Q: What does DFT (r2SCAN) give for substitutional rhodium on the gallium site (RhGa) in corundum-type gallium oxide (remark: the spin is unsure)?
A: The local magnetic moment on the Rh atom in charge state +1, within its PAW sphere is 0.70 μB.